Calculations on orthorhombic intermetallic Zr2Cu2Ga3 in Cmcm, orthorhombic with DFT (r2SCAN) yield a B0 of 130 GPa.
Calculations on an interstitial H atom (H_i) in beta-tin selenide with r²SCAN+rVV10, against HSE06's band edges yield a formation energy of H_i⁺ at the VBM of 1.42 eV.
With DFT (r2SCAN), we obtain for orthorhombic Fe2Mn3GeSi2 in Cmcm, orthorhombic a B0 of 129 GPa.
With DFT (r2SCAN), we obtain for CoGa5(BO3)6 in P-3 a magnetic moment of 0.00 Bohr magnetons per atom.
With r²SCAN with the RPA's correction, we obtain for a neutral vacant Pd site (VPd) in hexagonal intermetallic NbPd3 in P6_3/mmc, hexagonal a RPA-corrected E_f(V_Pd) of 2.52 eV.
With r²SCAN+rVV10, we obtain for monoclinic SnIn4Se2S6 in Cm, monoclinic a theoretical density of 4.97 g/cm3, a formation energy with respect to competing phases of 20 meV atom⁻¹ and a cohesive energy of 3.59 eV/atom.
With r²SCAN+rVV10, we obtain for NaSiB6 in Cmce an E_form of -0.10 eV/atom.
With hybrid DFT (HSE06), we obtain for monoclinic H12O21N6 in C2, monoclinic a calculated band gap Eg of 5.17 eV.
Calculations on cubic dinitrogen tetroxide with hybrid DFT (HSE06) yield a calculated band gap Eg of 4.41 eV.
Calculations on monoclinic Bi2Ge2O7 in C2/m, monoclinic with DFT (r2SCAN) yield a magnetic moment of 0.00 Bohr magnetons per atom.
With DFT (PBEsol), we obtain for cubic Al2Mg3Ge3As8 in I-43m, cubic a B0 of 56 GPa.
With DFT (r2SCAN), we obtain for the (100) face of cubic manganese iron silicide (Mn3Fe8Si5) in Pm-3m, cubic a surface formation energy of 2.24 J/m2.